Simulation summary

With r²SCAN, we obtain for Sn at the Σ17 (530)[001] symmetric tilt grain boundary in bcc Mo (substituting for Mo, 1.15 solute atoms per nm²) a minimum Sn–Mo separation of 2.76 Å, a Sn solute Bader net charge of -0.20 e and a GB expansion along the plane normal, referenced to the clean GB of 0.05 Å.